compound	symmetry	functional	mean distance from the P site to its 6 nearest neighbours [Å]
Sr$_{4}$PBr$_{5}$	C2/m	DFT (r2SCAN)	3.034
Bi$_{3}$PS$_{3}$Te$_{3}$	Pm	r2SCAN+rVV10	2.768